Within HSE06, a silicon vacancy (V_Si) near the interface of SiO2 with (110)-oriented Si0.75Ge0.25 coherently strained to silicon (6.5 Å from interface 2 on the Si0.75Ge0.25 side, at a site with 2 Ge and 2 Si nearest neighbours) (remark: one site in one model; one charge is only metastable; a nearby site is lower; a lower state of another sort isn't counted; this method missed its lab check) is found to have a position of the vertical -1 → -2 level above the top of the valence band of Si0.75Ge0.25 of 1.10 eV, a reorganisation energy released in charge state -2 after vertical charge transition from -1 of 0.17 eV, a position of the vertical -2 → -1 level above the top of the valence band of Si0.75Ge0.25 of 0.72 eV, a reorganisation energy released in charge state -1 after vertical charge transition from -2 of 0.21 eV and a ΔQ between the relaxed geometries of charge states -1 and -2 of 4.1 amu^½ Å.